Computed values

We ran r2SCAN+SOC on the (111) surface of Rh3Ga (Pm-3m) (13.1 Å film) and found that its WF is 4.9 eV.

When a (110)-oriented surface of FeVTa2 (#225) (film thickness 10.8 Å) is calculated with MS0 (remark: doubtful: it includes the strain energy of another functional's geometry), the surface energy per unit area is 2.9 J/m².

When a (010)-oriented surface of VNb2Se4 (#12) (film thickness 8.6 Å) is calculated with MACE-MPA-0 (machine-learned potential) (remark: not the ground state), the surface energy per unit area is 0.8 J/m².

We ran GGA-PBEsol on a (010)-oriented surface of Au9Ti (#12) (film thickness 6.0 Å) and found that its WF is 5.0 eV.

We ran r2SCAN meta-GGA on a neutral Ti vacancy defect in copper titanate (#2) (30-atom supercell, referenced to the pure elements) and found that its formation energy E_f is 12.5 eV.

When Ni substituting for Co (site 5 of 7) in CoCu (P3m1) (14.3% Ni) is calculated with MVS, the DOS within ~0.4 eV of EF is 0.673 states/eV per atom, the spin polarization near EF is -58.80 %, the net spin magnetization integrated over the cell is 11.34 μ_B and the largest single-site spin moment (m_max) is 1.875 μ_B.

We ran PBEsol+D3(BJ) on SrAu3Zn2 (P6/mmm) and found that its DOS within ~0.4 eV of EF is 0.385 states/eV per atom.

Experimentally, undoped ZnMoO4 (wolframite, P2/c) has a band gap of 3.22 eV. We ran BEEF-vdW on H on the O site (2-fold site) in wolframite-type zinc molybdate (1 of 16 replaced) (remark: doubtful) and found that its computed width of the largest electronic gap close to EF is 1.785 eV.

We ran MEAM (force field) on Fe5Mn3 (#166) (remark: not the ground state) and found that its minimum optical phonon frequency ω_min at the Γ point (imaginary modes negative) is 40.14 cm-1.

When Nb on the vanadium site in V2ZrB2 (#139) (1 of 10 replaced) is calculated with GGA-PBEsol, the DOS within ~0.4 eV of EF is 0.507 states/eV per atom.

We ran r2SCAN+D3(BJ) on a neutral Te vacancy defect (site 3 of 8) in RuMo2Te4 (#1) (28-atom supercell, referenced to the pure elements) and found that its formation energy E_f is 2.5 eV.

We ran HSE06 hybrid DFT on a (10-10)-oriented surface of Al6CoGe2 (#189) (film thickness 17.2 Å) and found that its WF is 3.9 eV.